Computed values

[RPBE] Mg diffusion along the Σ9 (221)[1-10] symmetric tilt grain boundary in fcc Al (remark: the same calculation in r2SCAN missed its lab check): energy of substitutional Mg relative to the lowest-energy Mg configuration there = 0.00 eV, energy difference between the substitutional Mg–vacancy pair on Al sites and the most stable state of Mg there = 0.06 eV, relative energy of the Mg interstitial or interstitialcy, referenced to the most stable Mg state there = 0.58 eV
[r²SCAN molecular dynamics] boron nitride [F-43m, cubic], lattice B atom given an initial recoil energy, bonded to 4 N, 184-atom cell at 0 K, kicked along [0.27 -0.77 1], 48° from pointing at a bonded neighbour, on a line that passes 0.6 Å from the B atom 2.5 Å ahead, one trajectory after a recoil of 117 eV: distance between the recoiling atom and its original site 1.98 fs into the recoil = 0.89 angstrom, distance between the recoiling atom and its original site 2.99 fs into the recoil = 1.33 angstrom, distance between the recoiling atom and its original site 4.57 fs into the recoil = 1.97 angstrom, distance between the recoiling atom and its original site 6.99 fs into the recoil = 2.76 angstrom, distance between the recoiling atom and its original site 10.09 fs into the recoil = 3.69 angstrom, distance between the recoiling atom and its original site 15.13 fs into the recoil = 4.77 angstrom
[r²SCAN ΔSCF on r²SCAN+rVV10 geometries] bare β-Si3N4(0001), C atom (bonded to H, 2 C and Pt; one of 2 alike) of intact adsorbed Pt(MeCp)Me3, coverage 0.67 per nm² (remark: not checked against measurements; the surface is metastable, as it has a lower form; partly dissociated, with a bond stretched by over 18%; at best metastable, as a reacted form is lower): core-level C 1s binding-energy shift (relative to C bonded to H, 2 C and Pt in gaseous Pt(MeCp)Me3, a mean over 2 such atoms) = 0.03 eV, initial-state part of the C 1s shift (relative to C bonded to H, 2 C and Pt in gaseous Pt(MeCp)Me3, a mean over 2 such atoms) = 1.29 eV, final-state (screening) part of the C 1s shift (relative to C bonded to H, 2 C and Pt in gaseous Pt(MeCp)Me3, a mean over 2 such atoms) = -1.26 eV
[HSE06 on r²SCAN geometries] amorphous Ga-Zn mixed oxide with a molar Ga-to-Zn ratio of 1:2, Ga atom (bonded to 4 O at 1.82 to 1.86 Å) (the higher in coupling of 2 such), defect-free, quenched sample 7 (remark: such values missed their lab check; a learned potential made the glass): quadrupole interaction constant C_Q of the ⁷¹Ga nucleus = 11.4 MHz
[r²SCAN] interstitial H near the interface of SiO2 on 4H-SiC(1-100), 5.6 Å into the 4H-SiC from interface 2, bonded to 1 C at charge +1, bonded to 4 Si at charge -1 (remark: one site in one model; a metastable level in HSE06; the same calculation in HSE06 missed its lab check): defect level (+1/0) above E_V of 4H-SiC = 1.92 eV, defect level (0/-1) above E_V of 4H-SiC = 0.77 eV
[r²SCAN+rVV10] hydroxylated monoclinic HfO2(-111), with 2.3 terminal OH and 2.3 bridging OH per nm², reaction O-GaMe2* + H2O → O-GaMe(OH)* + CH4 (co-reactant's ligand exchange; following O-H* + GaMe3 → O-GaMe2* + CH4; the grafted Ga is bonded to one O and one OH of the surface), 1.31 nm² cell (remark: this method missed its lab check on barriers; a higher saddle may lie on the way; the barrier may be largely the molecule's release from another site): activation energy from the adsorbed state = 1.22 eV, energy of the transition state with respect to the infinitely separated reactants = -0.21 eV, reverse barrier from the adsorbed products = 1.84 eV
[harmonic transition-state theory on r²SCAN+rVV10//rev-vdW-DF2] Mo(NH2)(PF3)4* → Mo(NH)(PF3)4* + H* on the Mo/N-terminated β-Mo2N(001) surface (remark: the same calculation in rev-vdW-DF2 missed its lab check on barriers): log10 of the forward rate coefficient in s⁻¹ at 200 °C = 2.6, log10 of the forward rate coefficient in s⁻¹ at 300 °C = 4.5, log10 of the forward rate coefficient in s⁻¹ at 400 °C = 5.8
[r²SCAN on HSE06 geometries] rutile SnO2 [P42/mnm], Pd on Sn's site, charge -1, spin 1/2, about C2h symmetry, nucleus: O with 1 Pd at 2.03 Å and 2 Sn at 2.05 Å, 2.03 Å from the atom with the most spin, mean of 2 alike: ¹⁷O quadrupolar coupling constant C_Q = 7.94 MHz, net unpaired spin inside the atomic Voronoi polyhedron = 0.009 electrons
[r²SCAN+rVV10] rearranged bare C54-TiSi2(001) carrying 7.7 adsorbed O per nm², 1.57 nm² cell (remark: a rebuilt layer, which a real surface needn't reach): initial mean Bader charge of surface Ti later bonded to 1 added O = 1.25 e, mean net atomic charge (Bader) after modification, surface Ti with 1 added O neighbours = 1.39 e, pre-modification mean length of intact back-bonds to Si and Ti at surface Ti sites that receive 1 added O = 2.653 angstrom, modified-surface average length of uncleaved back bonds to silicon and titanium, for surface titanium bound to 1 of the introduced oxygen atoms = 2.692 angstrom
[r²SCAN on a learned potential's geometries] single Cl atom inserted into amorphous Ru80P20, mean over cells (remark: a learned potential made the glass; too high, as those sites weren't relaxed in DFT): median site-energy offset above the most stable site, excluding it = 2.53 eV
[r²SCAN + Landauer transport] Zn substituting for Cu at the Σ5 (310)[001] symmetric tilt grain boundary in θ-CuAl2, 1.1 solute atoms per nm² (remark: this method missed its lab check on pure metals' clean boundaries; may include another fault beside the boundary; the solute hardly binds there; the solute's site lies off the boundary plane; may not be converged): increase in resistance-area product over the clean boundary = 0.017 fΩ m², area-normalized resistance = 0.519 fΩ m², 1 − T̄ (T̄ = mean electron transmission probability) = 32.5 %, conductance per area from the Landauer formula = 0.6254 ×10¹⁵ S/m²
[harmonic transition-state theory on optB88-vdW//rev-vdW-DF2] the reaction HCOOH* → HCOO* + H* on Rh(211) precovered with 1.7 hfac per nm², 1.78 nm² cell, hfac: hexafluoroacetylacetonate (remark: the same calculation in rev-vdW-DF2 missed its lab check on clean surfaces' barriers; the layer has a lower arrangement that the search missed; the search may have missed a lower arrangement of the layer): log10 of the forward rate coefficient in s⁻¹ at 200 °C = 8.6, log10 of the forward rate coefficient in s⁻¹ at 300 °C = 9.4, log10 of the forward rate coefficient in s⁻¹ at 400 °C = 10.0, log10(k_rev/s⁻¹) at 300 °C, per site at unit coverages = 2.7